transition-state theory on ωB97M-V//r²SCAN+rVV10 predicts that diethylzinc adsorbed on a full inhibitor layer of butanethiol (bound by BuSH + OH* → C4H9S* + H2O; 3.3 per nm²), less one molecule per cell, on amorphous HfO$_{2}$ surface bearing 6.7 OH groups per nm² (1.19 nm² surface unit cell) (remark: not checked against measurements; one patch of a glass that a learned potential made; with estimated vibrations) has an Arrhenius activation energy E$_{a}$,des for desorption of the intact molecule, T = 250 °C of 0.69 eV, a decadic logarithm of the molecular desorption rate constant in s⁻¹ at 150 °C of 8.7, a decadic logarithm of the molecular desorption rate constant in s⁻¹ at 250 °C of 10.3 and a decadic logarithm of the molecular desorption rate constant in s⁻¹ at 350 °C of 11.4. transition-state theory on optB88-vdW//r²SCAN+rVV10 gives H2O adsorbed on a full inhibitor layer of HCOOH (bound by HCOOH → CHO2* + ½ H2; 7.4 per nm²) on bare W(110) (1.48 nm² cell) (remark: r2SCAN+rVV10 missed its lab check on layers' densities and losses) an Arrhenius activation energy E$_{a}$,des for desorption of the intact molecule, T = 250 °C of 0.47 eV, a decadic logarithm of the molecular desorption rate constant in s⁻¹ at 150 °C of 9.9, a decadic logarithm of the molecular desorption rate constant in s⁻¹ at 250 °C of 11.0, a decadic logarithm of the molecular desorption rate constant in s⁻¹ at 350 °C of 11.8 and a decadic logarithm of the molecular desorption rate constant in s⁻¹ at 450 °C of 12.3. transition-state theory on optB88-vdW//r²SCAN+rVV10 predicts that MoO2Cl2 adsorbed on Co(0001) slab carrying a complete H adlayer in the fcc hollows (0.84 nm² surface unit cell) (remark: not checked against measurements; another reaction may be faster) has an Arrhenius activation energy E$_{a}$,des for desorption of the intact molecule, T = 250 °C of 0.39 eV, a decadic logarithm of the molecular desorption rate constant in s⁻¹ at 150 °C of 11.4, a decadic logarithm of the molecular desorption rate constant in s⁻¹ at 250 °C of 12.4 and a decadic logarithm of the molecular desorption rate constant in s⁻¹ at 350 °C of 12.9. transition-state theory on rev-vdW-DF2//r²SCAN+rVV10 gives butanethiol adsorbed on bare cubic TaN(100), distorted (1.54 nm² cell) (remark: not checked against measurements; a structure isn't fully relaxed; its electronic state is in doubt; the ideal slab's distortion is peculiar to this cell) an Arrhenius activation energy E$_{a}$,des for desorption of the intact molecule, T = 250 °C of 1.13 eV, a decadic logarithm of the molecular desorption rate constant in s⁻¹ at 150 °C of 4.4, a decadic logarithm of the molecular desorption rate constant in s⁻¹ at 250 °C of 7.0, a decadic logarithm of the molecular desorption rate constant in s⁻¹ at 350 °C of 8.7 and a decadic logarithm of the molecular desorption rate constant in s⁻¹ at 450 °C of 9.9. transition-state theory on r²SCAN+rVV10 predicts that tricarbonyl(trimethylenemethane)ruthenium adsorbed on a full inhibitor layer of butylphosphonic acid (bound by BuPO3H2 → PC4H10O3* + H*; 2.8 per nm²), less one molecule per cell, on wurtzite CoO(0001) with 5.7 bridging OH per nm² (a model of cobalt's native oxide) (1.40 nm² cell) (remark: not checked against measurements; with estimated vibrations) has an Arrhenius activation energy E$_{a}$,des for desorption of the intact molecule, T = 250 °C of 0.86 eV, a log10(A$_{des}$ / s⁻¹) for molecular desorption at 250 °C of 17.6, a decadic logarithm of the molecular desorption rate constant in s⁻¹ at 150 °C of 7.3, a decadic logarithm of the molecular desorption rate constant in s⁻¹ at 250 °C of 9.3 and a decadic logarithm of the molecular desorption rate constant in s⁻¹ at 350 °C of 10.6. transition-state theory on rev-vdW-DF2//r²SCAN+rVV10 predicts that tetrakis(tert-butoxo)hafnium adsorbed on amorphous Al$_{2}$O$_{3}$ with no terminating surface groups (1.11 nm² surface unit cell) (remark: this method missed its lab check on desorption; crowded by its periodic images; one patch of a glass that a learned potential made) has an Arrhenius activation energy E$_{a}$,des for desorption of the intact molecule, T = 250 °C of 3.23 eV, a decadic logarithm of the molecular desorption rate constant in s⁻¹ at 150 °C of -15.2, a decadic logarithm of the molecular desorption rate constant in s⁻¹ at 250 °C of -7.9, a decadic logarithm of the molecular desorption rate constant in s⁻¹ at 350 °C of -2.9 and a decadic logarithm of the molecular desorption rate constant in s⁻¹ at 450 °C of 0.7. transition-state theory on rev-vdW-DF2//r²SCAN+rVV10 predicts that RuO4 adsorbed on bare TiC(100) surface (1.21 nm² surface unit cell) (remark: not checked against measurements; a structure isn't fully relaxed) has an Arrhenius activation energy E$_{a}$,des for desorption of the intact molecule, T = 250 °C of 3.84 eV, a decadic logarithm of the molecular desorption rate constant in s⁻¹ at 150 °C of -27.3, a decadic logarithm of the molecular desorption rate constant in s⁻¹ at 250 °C of -18.5, a decadic logarithm of the molecular desorption rate constant in s⁻¹ at 350 °C of -12.6 and a decadic logarithm of the molecular desorption rate constant in s⁻¹ at 450 °C of -8.3. transition-state theory on r²SCAN+rVV10 gives MoCl5 adsorbed on a full inhibitor layer of iodoethane (bound by EtI → C2H5* + I*; 2.6 per nm²) on bare Mo(110) (1.54 nm² cell) (remark: not checked against measurements; the inhibitors move aside, over an unknown barrier; with estimated vibrations) an Arrhenius activation energy E$_{a}$,des for desorption of the intact molecule, T = 400 °C of 4.01 eV, a log10(A$_{des}$ / s⁻¹) for molecular desorption at 400 °C of 18.1, a decadic logarithm of the molecular desorption rate constant in s⁻¹ at 250 °C of -20.6, a decadic logarithm of the molecular desorption rate constant in s⁻¹ at 400 °C of -11.9 and a decadic logarithm of the molecular desorption rate constant in s⁻¹ at 550 °C of -6.5. transition-state theory on r²SCAN+rVV10 gives RuO4 adsorbed on a full inhibitor layer of 1-hexyne (bound by BuCCH → C6H9* + ½ H2; 6.3 per nm²) on bare (0001) face of ruthenium (1.57 nm² surface unit cell) (remark: not checked against measurements; the adsorbed precursor is ionized, so this holds only at about one per cell; with estimated vibrations) an Arrhenius activation energy E$_{a}$,des for desorption of the intact molecule, T = 250 °C of 0.71 eV, a log10(A$_{des}$ / s⁻¹) for molecular desorption at 250 °C of 15.4, a decadic logarithm of the molecular desorption rate constant in s⁻¹ at 150 °C of 6.9, a decadic logarithm of the molecular desorption rate constant in s⁻¹ at 250 °C of 8.6 and a decadic logarithm of the molecular desorption rate constant in s⁻¹ at 350 °C of 9.6. transition-state theory on optB88-vdW//r²SCAN+rVV10 gives bis(ethylcyclopentadienyl)ruthenium adsorbed on a full inhibitor layer of 2,2,6,6-tetramethyl-3,5-heptanedione (enol) (bound by Hthd → C11H19O2* + ½ H2; 1.7 per nm²) on bare TiN(100) (1.78 nm² cell) (remark: not checked against measurements; its electronic state is in doubt; with estimated vibrations) an Arrhenius activation energy E$_{a}$,des for desorption of the intact molecule, T = 250 °C of 0.79 eV, a decadic logarithm of the molecular desorption rate constant in s⁻¹ at 150 °C of 8.8, a decadic logarithm of the molecular desorption rate constant in s⁻¹ at 250 °C of 10.7 and a decadic logarithm of the molecular desorption rate constant in s⁻¹ at 350 °C of 11.9. transition-state theory on r²SCAN+rVV10 predicts that MoCl5 adsorbed on a full inhibitor layer of aniline (bound by aniline → C6H6N* + ½ H2; 3.7 per nm²), less one molecule per cell, on bare (110) face of copper (1.08 nm² surface unit cell) (remark: not checked against measurements; with estimated vibrations) has an Arrhenius activation energy E$_{a}$,des for desorption of the intact molecule, T = 400 °C of 3.80 eV, a log10(A$_{des}$ / s⁻¹) for molecular desorption at 400 °C of 18.3, a decadic logarithm of the molecular desorption rate constant in s⁻¹ at 250 °C of -18.3, a decadic logarithm of the molecular desorption rate constant in s⁻¹ at 400 °C of -10.1 and a decadic logarithm of the molecular desorption rate constant in s⁻¹ at 550 °C of -5.0. transition-state theory on r²SCAN+rVV10 gives H2O adsorbed on a full inhibitor layer of butanoic acid (bound by nPrCOOH + OH* → C4H7O2* + H2O; 3.4 per nm²) on amorphous SiO$_{2}$ surface bearing 4.1 OH groups per nm² (1.45 nm² surface unit cell) (remark: this method missed its lab check on layers' densities and losses; one patch of a glass that a learned potential made; the slab has a lower form) an Arrhenius activation energy E$_{a}$,des for desorption of the intact molecule, T = 250 °C of 0.46 eV, a log10(A$_{des}$ / s⁻¹) for molecular desorption at 250 °C of 16.1, a decadic logarithm of the molecular desorption rate constant in s⁻¹ at 150 °C of 10.6, a decadic logarithm of the molecular desorption rate constant in s⁻¹ at 250 °C of 11.7, a decadic logarithm of the molecular desorption rate constant in s⁻¹ at 350 °C of 12.3 and a decadic logarithm of the molecular desorption rate constant in s⁻¹ at 450 °C of 12.8. transition-state theory on r²SCAN+rVV10 predicts that bis(ethylcyclopentadienyl)ruthenium adsorbed on a full inhibitor layer of acetylacetone (enol) (bound by Hacac + OH* → C5H7O2* + H2O; 2.5 per nm²) on non-crystalline RuO$_{2}$ skin on Ru(0001) carrying 3.8 OH groups per nm² (native oxide of ruthenium, modelled) (1.57 nm² surface unit cell) (remark: not checked against measurements; one patch of a glass that a learned potential made; with estimated vibrations) has an Arrhenius activation energy E$_{a}$,des for desorption of the intact molecule, T = 250 °C of 1.25 eV, a log10(A$_{des}$ / s⁻¹) for molecular desorption at 250 °C of 18.2, a decadic logarithm of the molecular desorption rate constant in s⁻¹ at 150 °C of 3.3, a decadic logarithm of the molecular desorption rate constant in s⁻¹ at 250 °C of 6.2 and a decadic logarithm of the molecular desorption rate constant in s⁻¹ at 350 °C of 8.1. transition-state theory on ωB97M-V//r²SCAN+rVV10 gives bis(ethylcyclopentadienyl)ruthenium adsorbed on a full inhibitor layer of pinacolborane (bound by HBpin + H* → BC6H12O2* + H2; 1.7 per nm²) on amorphous Si$_{3}$N$_{4}$ film surface with NH$_{2}$ and NH site densities of 4.3 and 4.3 nm⁻², respectively (1.16 nm² surface unit cell) (remark: not checked against measurements; one patch of a glass that a learned potential made; the slab has a lower form; with estimated vibrations) an Arrhenius activation energy E$_{a}$,des for desorption of the intact molecule, T = 250 °C of 0.79 eV, a decadic logarithm of the molecular desorption rate constant in s⁻¹ at 150 °C of 8.8, a decadic logarithm of the molecular desorption rate constant in s⁻¹ at 250 °C of 10.7 and a decadic logarithm of the molecular desorption rate constant in s⁻¹ at 350 °C of 11.9. transition-state theory on rev-vdW-DF2//r²SCAN+rVV10 predicts that bis(ethylcyclopentadienyl)ruthenium adsorbed on bare Ta(110) (1.23 nm² cell) (remark: this method missed its lab check on desorption; the adsorbed molecule has a nearly broken bond) has an Arrhenius activation energy E$_{a}$,des for desorption of the intact molecule, T = 250 °C of 4.01 eV, a decadic logarithm of the molecular desorption rate constant in s⁻¹ at 150 °C of -29.0, a decadic logarithm of the molecular desorption rate constant in s⁻¹ at 250 °C of -19.8, a decadic logarithm of the molecular desorption rate constant in s⁻¹ at 350 °C of -13.6 and a decadic logarithm of the molecular desorption rate constant in s⁻¹ at 450 °C of -9.2. transition-state theory on optB88-vdW//r²SCAN+rVV10 gives TiCl4 adsorbed on a full inhibitor layer of (dimethylamino)trimethylsilane (bound by SiMe3(NMe2) + H* → SiC3H9* + C2H7N; 3.4 per nm²) on amorphous TiO$_{2}$ surface bearing 4.1 OH groups per nm² (1.46 nm² surface unit cell) (remark: not checked against measurements; one patch of a glass that a learned potential made; with estimated vibrations) an Arrhenius activation energy E$_{a}$,des for desorption of the intact molecule, T = 250 °C of 0.94 eV, a decadic logarithm of the molecular desorption rate constant in s⁻¹ at 150 °C of 7.1, a decadic logarithm of the molecular desorption rate constant in s⁻¹ at 250 °C of 9.3 and a decadic logarithm of the molecular desorption rate constant in s⁻¹ at 350 °C of 10.7. transition-state theory on optB88-vdW//r²SCAN+rVV10 gives tetrakis(dimethylamido)hafnium adsorbed on a full inhibitor layer of butylphosphonic acid (bound by BuPO3H2 + OH* → PC4H10O3* + H2O; 3.4 per nm²), less one molecule per cell, on amorphous MoO$_{3}$ with an OH density of 4.1 nm⁻², as a model of native Mo oxide (1.46 nm² surface unit cell) (remark: not checked against measurements; its electronic state is in doubt; may be too low, as electrons probably enter the slab's coarsely sampled conduction band; one patch of a glass that a learned potential made; the reference layer relaxed to a lower form; with estimated vibrations) an Arrhenius activation energy E$_{a}$,des for desorption of the intact molecule, T = 250 °C of 1.96 eV, a decadic logarithm of the molecular desorption rate constant in s⁻¹ at 150 °C of -2.9, a decadic logarithm of the molecular desorption rate constant in s⁻¹ at 250 °C of 1.6 and a decadic logarithm of the molecular desorption rate constant in s⁻¹ at 350 °C of 4.6. transition-state theory on rev-vdW-DF2//r²SCAN+rVV10 predicts that RuO4 adsorbed on Si(110) slab with one H adsorbed on each Si atom of the top layer (1.25 nm² surface unit cell) (remark: not checked against measurements; a lower, reacted state exists; an electron probably moves on adsorption) has an Arrhenius activation energy E$_{a}$,des for desorption of the intact molecule, T = 250 °C of 0.20 eV, a decadic logarithm of the molecular desorption rate constant in s⁻¹ at 150 °C of 12.4 and a decadic logarithm of the molecular desorption rate constant in s⁻¹ at 250 °C of 12.9. transition-state theory on HSE06-D3(BJ)//r²SCAN+rVV10 predicts that MoO2Cl2 adsorbed on a full inhibitor layer of trimethoxy(propyl)silane (bound by Si(nPr)(OMe)3 + H* → SiC5H13O2* + CH4O; 2.0 per nm²), less one molecule per cell, on amorphous WO$_{3}$ slab with a surface OH density of 4.1 per nm², modeling the native oxide on tungsten (1.46 nm² surface unit cell) (remark: not checked against measurements; one patch of a glass that a learned potential made; with estimated vibrations) has an Arrhenius activation energy E$_{a}$,des for desorption of the intact molecule, T = 400 °C of 0.84 eV, a decadic logarithm of the molecular desorption rate constant in s⁻¹ at 250 °C of 9.7, a decadic logarithm of the molecular desorption rate constant in s⁻¹ at 400 °C of 11.5 and a decadic logarithm of the molecular desorption rate constant in s⁻¹ at 550 °C of 12.7. transition-state theory on r²SCAN+rVV10 gives tris(acetylacetonato)ruthenium adsorbed on bare (111) face of platinum (1.67 nm² surface unit cell) (remark: its electronic state is in doubt; the adsorbed molecule has a nearly broken bond) an Arrhenius activation energy E$_{a}$,des for desorption of the intact molecule, T = 250 °C of 3.04 eV, a log10(A$_{des}$ / s⁻¹) for molecular desorption at 250 °C of 21.7, a decadic logarithm of the molecular desorption rate constant in s⁻¹ at 150 °C of -14.5, a decadic logarithm of the molecular desorption rate constant in s⁻¹ at 250 °C of -7.6, a decadic logarithm of the molecular desorption rate constant in s⁻¹ at 350 °C of -2.9 and a decadic logarithm of the molecular desorption rate constant in s⁻¹ at 450 °C of 0.5. transition-state theory on rev-vdW-DF2//r²SCAN+rVV10 gives tris(acetylacetonato)ruthenium adsorbed on hydroxylated ZrO$_{2}$($\bar{1}$11) in the monoclinic phase, with 4.5 bridging OH/nm² (1.33 nm² surface unit cell) (remark: not checked against measurements; a lower, reacted state exists) an Arrhenius activation energy E$_{a}$,des for desorption of the intact molecule, T = 250 °C of 0.98 eV, a decadic logarithm of the molecular desorption rate constant in s⁻¹ at 150 °C of 8.9, a decadic logarithm of the molecular desorption rate constant in s⁻¹ at 250 °C of 11.1 and a decadic logarithm of the molecular desorption rate constant in s⁻¹ at 350 °C of 12.7. transition-state theory on r²SCAN+rVV10 gives tricarbonyl(trimethylenemethane)ruthenium adsorbed on a full inhibitor layer of aniline (bound by aniline → aniline*; 1.3 per nm²), less one molecule per cell, on bare (111) face of iridium (1.59 nm² surface unit cell) (remark: not checked against measurements; with estimated vibrations) an Arrhenius activation energy E$_{a}$,des for desorption of the intact molecule, T = 250 °C of 3.48 eV, a log10(A$_{des}$ / s⁻¹) for molecular desorption at 250 °C of 18.9, a decadic logarithm of the molecular desorption rate constant in s⁻¹ at 150 °C of -22.6, a decadic logarithm of the molecular desorption rate constant in s⁻¹ at 250 °C of -14.6 and a decadic logarithm of the molecular desorption rate constant in s⁻¹ at 350 °C of -9.3. transition-state theory on ωB97M-V//r²SCAN+rVV10 gives H2 adsorbed on a-Ta$_{2}$O$_{5}$/O-Ru(EtCp)* with 4.7 OH nm⁻², formed via O-H* + Ru(EtCp)(dmpd) → O-Ru(EtCp)* + Hdmpd (1.27 nm² surface unit cell) (remark: not checked against measurements; a bond of the adsorbed molecule is much longer than in the gas; one patch of a glass that a learned potential made; the precursor's own reaction is doubtful; the slab has a lower form) an Arrhenius activation energy E$_{a}$,des for desorption of the intact molecule, T = 250 °C of 0.47 eV, a decadic logarithm of the molecular desorption rate constant in s⁻¹ at 150 °C of 9.9, a decadic logarithm of the molecular desorption rate constant in s⁻¹ at 250 °C of 10.9, a decadic logarithm of the molecular desorption rate constant in s⁻¹ at 350 °C of 11.7 and a decadic logarithm of the molecular desorption rate constant in s⁻¹ at 450 °C of 12.2.